crystal & space group & measured & theory & largest atomic magnetic moment [μB] & magnetisation μ$_{0M}$ [T] & absolute value of the spin polarization at E$_F$ [%] & energy of the lowest non-ferromagnetic order relative to the ferromagnetic state [meV per magnetic atom] \\
\hline
cubic MnNiSb & #216 & ordered moment 3.85 μB (half-Heusler, for Mn, spin moment only, XMCD sum rules), saturation magnetisation 0.842 T (C1_b half-Heusler) & DFT (r2SCAN) & 3.98 & 0.85 & 41 & 19 \\